Computed values

ZnGaBi (F-43m), neutral Zn vacancy, 24-atom cell, from the pure elements; PET-OMat-S (machine-learned potential); formation energy 0.1 eV
CuNi₂(001) (C2/c), 10.1 Å film; r2SCAN+rVV10; work function 5.0 eV